Computed values

Task: estimate the r²SCAN result for BaCaGa2 in Pnma.
Answer: electrons per atom (filled shells, Ba 5p) 6.0, band centre from the Fermi level (filled shells, Ba 5p) -13.99 eV, electrons per atom (filled shells, Ga 4s) 1.4, band centre from the Fermi level (filled shells, Ga 4s) -5.81 eV, electrons per atom (filled shells, Ga 4p) 2.9 and band centre from the Fermi level (filled shells, Ga 4p) -1.48 eV

Task: estimate the r²SCAN+U result for CoCuF6Na2 in P2_1/c.
Answer: electrons per atom (filled shells, Cu 3d) 9.1, band centre from the valence band top (filled shells, Cu 3d) -2.46 eV, electrons per atom (filled shells, Co 3d) 7.1, band centre from the valence band top (filled shells, Co 3d) -2.92 eV, electrons per atom (filled shells, F 2p) 5.8 and band centre from the valence band top (filled shells, F 2p) -4.61 eV